Calculated properties

Crystal, Symmetry, System, Method, Theoretical bandgap energy [eV], measured
BaSrCrSnO6, "F-43m, no. 216", -, GAM, 0.00, -
Sc-Ta-In compound ScTa2In3, "Cmmm, no. 65", -, MGGAC, 0.00, -
titanium silver germanide (TiAgGe2), "P4/nmm, no. 129", fixed HfAgGe2 cell, HSE03, 0.00, -
strontium arsenide (Sr3As2), "P-3m1, no. 164", -, HSE06, 1.12, -
Co-Cu-Ag compound Co3CuAg4, "P3m1, no. 156", -, HSE06, 0.00, -
Cu2HgSiSSe3, "Cm, no. 8", -, HSE06, 1.10, -
Cu2ZnSiS4, Pc, -1.5% biaxial strain in the (001) plane, GW (G₀W₀@r2SCAN), 2.74, "unstrained Cu2ZnSiS4 (wurtz-stannite, Pmn21): band gap = 2.97 eV (300 K, indirect)"
MgAlInS2Te2, C2, -, PBEsol+D3(BJ), 1.58, -
lead aluminum tantalum oxide (Pb2AlTaO6), "P4/mmm, no. 123", "P4/mmm configuration, 33% heteroatomic pairs", LDA (VWN), 1.49, -
Mg-Zr compound Mg5Zr4, "I4/mmm, no. 139", "(110) biaxial strain, ε = +2%", WC, 0.00, -
Au7Ag2In2, C2/m, +0.5% uniaxial strain along [001], WC, 0.00, -
ruthenium nickel aluminum carbide (RuNi2AlC), "P4/mmm, no. 123", -, PBEsol+SOC, 0.00, -
CaCdPH, "P63mc, no. 186", "(0001) biaxial strain, ε = +2%", r²SCAN, 1.53, -
CaZrN2, R-3m, -, HISS, 1.95, -
zirconium vanadium carbide (Zr5VC6), "C2/m, no. 12", "(001) biaxial strain, ε = -0.75%", r²SCAN, 0.00, -
RbMg4Sb3, P4/mmm, -0.5% uniaxial strain along [001], AM05, 0.79, -
CI4, "Cmc21, no. 36", -, PBE0, 3.29, -
Hf2TiPd2Ni2P4, "Pm, no. 6", under an applied pressure of 8 GPa, vdW-DF-C09, 0.00, -
Y2ScZn6Al6, Fmmm, -, HSE06, 0.00, -
Ta2MoS4Te2, "P3m1, no. 156", -, HSE06+D3(BJ), 0.00, -
Ba2MoO5, I4mm, -, QSGW, 6.17, -
ordered Sr0.8Ca0.2O, "I4/m, no. 87", -, AM05, 3.31, -
CaPd2SiP, "I4mm, no. 107", -, HSE06, 0.00, -
iron copper silicide (FeCuSi), "Cmcm, no. 63", under an applied pressure of 4 GPa, PBEsol, 0.00, -